{"compound": "α-PbO2-type SnO2", "space_group": "Pbcn", "system": "Sb on Sn's site", "method": "HSE06 hybrid DFT", "donor level (0/+1) above Ev [eV]": 3.11, "donor level (0/+1) below Ec [eV]": 0.02, "measured": "SnO2 (P42/mnm): defect level below the conduction band 0.035 eV (for Sb, donor)"}
{"compound": "SrGa2O4", "space_group": "P21, No. 4", "system": "Ga self-interstitial", "method": "DD-RSH-CAM", "transition level (+1/+3) above Ev [eV]": 4.39, "transition level (+1/+3) below Ec [eV]": 2.40}
{"compound": "inverse spinel MgGa2O4", "space_group": "P4122, No. 91", "system": "Mg-on-Ga antisite, at (0.5, 0.24, 0) on the 4b Wyckoff position", "method": "HSE06 hybrid DFT", "remark": "further charges may be stable", "transition level (-1/+1) above Ev [eV]": 0.83, "transition level (-1/+1) below Ec [eV]": 3.93}
{"compound": "CdI2-type HfS2", "system": "Hf-site Ta", "method": "r2SCAN+rVV10 with HSE06 band edges", "remark": "further charges may be stable", "donor level (0/+1) above Ev [eV]": 1.19, "donor level (0/+1) below Ec [eV]": 0.67}